Formula & Space group & Case & Functional & Density of states within about 0.2 eV of the Fermi energy [states/eV per atom] \\
\hline
TaBaSe$_3$ & #194 & (10-10) facet, slab thickness = 6.1 Å & GAM & 0.526 \\
Al$_2$ZnTi$_3$ & #123 & (110) facet, slab thickness = 7.9 Å & vdW-DF2 & 1.208 \\